Simulation summary

At the mBJ level, thortveitite (Sc2Si2O7) in C2/m (at 3 GPa) shows a mean electron mass of 2.70 electron masses.

At the r2SCAN+D3(BJ) level, C2H12Ga2N2 in P21/c (pressurized to 8 GPa) shows a lattice constant a of 4.631 Å, a lattice constant b of 6.571 Å, a lattice constant c of 9.029 Å, a density of 2.684 g/cm³, a mean distance to the nearest neighbour of 1.218 Å and a shortest distance from Ga to its first shell of neighbours of 1.545 Å.